tetragonal Cs2FeF5 [P4/mmm] by DFT (PBEsol) => Hill shear modulus 13.08 GPa, modulus of elasticity (Hill average) 33.19 GPa, highest zone-center phonon frequency of the computed cell 493.2 cm⁻¹, largest atomic spin magnetic moment 3.963 μ_B, Poisson's ratio (Hill) 0.269, longitudinal sound velocity v_l (polycrystalline) 3.195 km/s
orthorhombic ordered CrSeCl0.5I0.5 [Pmm2], +3% equibiaxial strain in (001) by r2SCAN+rVV10 => magnetic moment per atom 1.0 μ_B/atom
cubic LiAu2Al [Fm-3m], lattice fixed to that of ZrAu2Al by DFT (PBEsol) => elastic stiffness coefficient c44 28.35 GPa, Poisson's ratio (Hill) 0.315, longitudinal sound velocity v_l (polycrystalline) 2.558 km/s, aggregate shear-wave velocity V_S 1.330 km/s, Debye temperature Θ_D from the average sound velocity 169.8 K
K6Fe2O5 [Cm], -0.8% uniaxial strain along [001] by DFT (PBEsol) => calculated lowest direct bandgap 1.367 eV
tetragonal Zr3Co2Cu [P4/mmm] by DFT (PBEsol) => DOS within ~0.2 eV of E_F 0.991 states/eV per atom
monoclinic BaCuBiS3 [P2_1/m] by MACE-MPA-0 (machine-learned potential) (remark: without LO-TO splitting) => ω_max(Γ) 264 cm⁻¹
trigonal W2C [P-31m] by r2SCAN meta-GGA => a-axis lattice constant 5.235 angstrom, c 4.748 angstrom, density ρ 16.78 g/cm^3, ⟨d_NN⟩ 2.103 angstrom, shortest bond length from C to its first coordination sphere 2.099 angstrom, first-shell C bond distance (max.) 2.119 angstrom [lab value: a = 5.185, c = 4.723 Å (ε-Fe2N type, powder, sintered at 1920 K, composition about WC0.43-0.45, neutron diffraction); W2C (hexagonal close-packed, P63/mmc): density = 17.2 g/cm³ (given as specific gravity)]
orthorhombic ordered Sr0.5Ca0.5MgZnGe2 [C222], +1% axial strain in the [001] direction by PET-OMAD-S (machine-learned potential) => volume per atom 21 A^3/atom
tetragonal CrAu2Ni [I-4m2], -2.4% axial strain in the [110] direction by DFT (PBEsol) => a-axis lattice constant 3.782 angstrom, c 7.999 angstrom, density ρ 14.66 g/cm^3, ⟨d_NN⟩ 2.639 angstrom, shortest bond length from Au to its first coordination sphere 2.639 angstrom, first-shell Au bond distance (max.) 2.752 angstrom
monoclinic RbAu3S2 [C2/m] by WC => calculated lowest direct bandgap 1.462 eV
monoclinic ordered BaSrSi0.5Ge0.5S4 [Pm] by r2SCAN meta-GGA => hole effective mass m_h* harmonically averaged over directions 0.815 m_0
Hg2Zn5S7 [I-4m2], -1% biaxial strain in the (001) plane by r2SCAN meta-GGA => hole effective mass m_h* harmonically averaged over directions 0.433 m_0, energy difference ΔE with respect to the unstrained lattice 1.019 meV atom⁻¹, avg. in-plane stress (+ = tension) -0.778 GPa
HfTa4C4P [I4/mmm] by DFT-LDA => DOS within ~0.2 eV of E_F 0.340 states/eV per atom
Sc6O [P-31m], -2.4% biaxial strain in the (0001) plane by r2SCAN meta-GGA => DOS within ~0.2 eV of E_F 1.436 states/eV per atom, energy difference ΔE with respect to the unstrained lattice 13.13 meV atom⁻¹, avg. in-plane stress (+ = tension) -4.224 GPa
tetragonal Ba2Ag4Sn3P [P-4m2], +3% [110]/[001] shear strain by DFT (PBEsol) => DOS within ~0.2 eV of E_F 0.439 states/eV per atom, energy difference ΔE with respect to the unstrained lattice 1.260 meV atom⁻¹, shear stress τ 0.594 GPa
β-MoB, +1% (100) biaxial strain, out-of-plane dimension fixed by r2SCAN meta-GGA => ⟨d_NN⟩ 2.096 angstrom, shortest bond length from B to its first coordination sphere 1.862 angstrom, first-shell B bond distance (max.) 1.862 angstrom
Cd2SnSiAs2Sb2 [P1] by DFT (PBEsol) => formation enthalpy 0.0 eV per atom
tetragonal Hf5MoCo4 [P4/mmm], +4.5% [100]/[001] shear strain by DFT (PBEsol) => DOS within ~0.2 eV of E_F 0.913 states/eV per atom, electron spin polarization in an energy window around E_F 1.62 %, largest atomic spin magnetic moment 0.619 μ_B, energy difference ΔE with respect to the unstrained lattice 5.422 meV atom⁻¹, shear stress τ 2.509 GPa
orthorhombic GeClF3 [Cmc2_1], under 3 GPa by PET-MAD-S 1.6+D3(BJ) (machine-learned potential) => volume per atom 16 A^3/atom
tetragonal Lu2FeGaC [P4/mmm] by PET-OMat-S (machine-learned potential) => formation enthalpy -0.5 eV per atom
NiAgRu3 [Cm] by DFT (PBEsol) => average nearest-neighbor distance at the 12-coordinate Ru site 2.661 angstrom
Pd3Al5 [Pmmm] by r2SCAN meta-GGA => DOS within ~0.2 eV of E_F 0.238 states/eV per atom
trigonal Ti3Co2Cu [P-3m1] by r2SCAN meta-GGA => DOS within ~0.2 eV of E_F 0.594 states/eV per atom, electron spin polarization in an energy window around E_F 33.10 %, largest atomic spin magnetic moment 1.475 μ_B
orthorhombic YScGaN3 [Imm2] by DFT-LDA (remark: doubtful: it includes the strain energy of another functional's geometry) => formation enthalpy -1.4 eV per atom